Formula  Symmetry  Functional  Magnetic moment [Bohr magnetons per atom]
tetragonal HfMn₂Zn₃  #123  DFT-r2SCAN  0.00
tetragonal PuGa  #139  TM  2.72